Calculated properties

formula & space group & case & functional & remark & result & measured \\
\hline
trigonal Ni2AuInBi(11-20) slab & P3m1 & thickness t = 6.5 Å & DFT-PBEsol & - & surface energy 1.05 J/m² & - \\
trigonal SnGe2Se2Te(11-20) slab & P3m1 & thickness t = 4.1 Å & DFT-PBE & - & mean distance to the closest neighbouring atom 2.674 Å; film thickness measured between the outermost atomic centers 2.037 Å; shortest interatomic distance 2.615 Å & - \\
orthorhombic HfZrSiGe(100) slab & Pmn2_1 & thickness t = 3.8 Å & DFT-PBE & - & work function φ 3.99 eV & - \\
monoclinic WMo3S6Se2 & Cm & neutral V(S) center (site 2 of 6), 24-atom cell, chemical potentials of the pure elements & vdW-DF-C09 & - & formation energy E_f 3.87 eV & - \\
Sb4SSe5 & - & neutral S(Se) center (site 1 of 3) in a sheet, 20-atom cell, chemical potentials of the pure elements & PET-OMat-S (machine-learned potential) & - & formation energy E_f 0.02 eV & - \\
rhombohedral WS2 & - & 2D slab, 5 ML & PBE+D3(BJ) & - & calculated minimum vertical band gap 1.614 eV & bulk WS2 (3R, R3m): smallest direct gap = 2.06 eV (77 K, A exciton transition energy, exciton binding not added) \\
trigonal InGaP2(11-20) slab & P3m1 & thickness t = 8.1 Å & HSE06@PBE & - & calculated minimum vertical band gap 2.323 eV & bulk Ga0.5In0.5P (alloy, F-43m): band gap = 1.9 eV (298 K, direct, random alloy (disordered Ga/In)) \\
rhombohedral LuTiB2O6 & R-3 & - & SCAN & doubtful & density of states within about 0.4 eV of the Fermi energy 0.279 states/eV per atom; spin polarization near EF 100 % & - \\
trigonal InAlPSb & P3m1 & Si(P) center, 11.1% Si substitution & DFT-PBE & - & lattice parameter a 4.295 Å; lattice parameter c 7.092 Å; ⟨dNN⟩ (dopant site, 4-fold coordination) 2.550 Å; ΔV/V (per-atom volumes) 0.303 % & - \\
δ′-NbN & - & Ti(Nb) center, 5.56% Ti substitution & DFT-PBE & - & lattice parameter a 2.981 Å; lattice parameter c 5.546 Å; ⟨dNN⟩ (dopant site, 6-fold coordination) 2.201 Å; ΔV/V (per-atom volumes) -0.579 % & - \\
Ta2NbSi6 & C222 & - & PET-OMat-S (machine-learned potential) & - & incompressibility 178 GPa & - \\
monoclinic Cu2InAlO4(010) slab & C2/m & thickness t = 6.2 Å & WC & doubtful: it includes the strain energy of another functional's geometry & surface energy 1.08 J/m² & - \\
Hf2SnS6 & - & neutral V(Hf) center in a sheet, supercell size: 27 atoms & DFT-HSE06 & - & calculated largest energy gap near the Fermi level 2.126 eV; calculated HOMO-LUMO gap 2.126 eV & - \\
trigonal K2RhF6(10-10) slab & P-3m1 & thickness t = 9.9 Å & DFT-PBEsol & - & density of states within about 0.2 eV of the Fermi energy 0.816 states/eV per atom; spin polarization near EF -98.00 %; maximum local spin moment 0.524 Bohr magnetons & - \\
NiSb2 & Pnnm & (010) surface, 12.5 Å film & r2SCAN+rVV10 & - & calculated E_gap 0.00 eV & - \\
orthorhombic Ga3NAs2(100) slab & Imm2 & thickness t = 7.5 Å & r2SCAN+D4 & - & IP 5.47 eV & - \\
CdO & F-43m & (110) surface, 5.5 Å film & PET-OMat-S (machine-learned potential) & - & surface energy 0.73 J/m² & CdO (Fm-3m): mean surface energy = 0.5 J/m² (rough surface enthalpy from heat of dissolution of powder, heat of solution calorimetry) \\
rhombohedral In5As4Sb & R3m & - & DFT-PBEsol & - & lattice parameter a 4.367 Å; lattice parameter c 53.56 Å & - \\
orthorhombic HfTi3O8 & C222 & neutral Ti(i) center, 36-atom cell, chemical potentials of the pure elements & DFT-PBEsol & - & formation energy E_f -0.89 eV & - \\
IrCu & P-6m2 & (11-20) surface, 4.0 Å film & WC & doubtful: it includes the strain energy of another functional's geometry & surface energy 2.69 J/m² & - \\
tetragonal YNi2Si2 & I4/mmm & - & DFT (LDA) & - & density of states within about 0.4 eV of the Fermi energy 0.589 states/eV per atom & - \\
rutile CrO2 & - & - & DFT (LDA) & - & density of states within about 0.4 eV of the Fermi energy 0.343 states/eV per atom; spin polarization near EF 99.05 %; maximum local spin moment 2.213 Bohr magnetons & - \\
orthorhombic AsSbSe3 & Pnma & - & rVV10 & - & calculated largest energy gap near the Fermi level 0.327 eV; calculated HOMO-LUMO gap 0.327 eV & - \\
ScGaTa2O8 & Cm & - & DFT-PBE & - & effective mass of electrons 3.26 m0 & - \\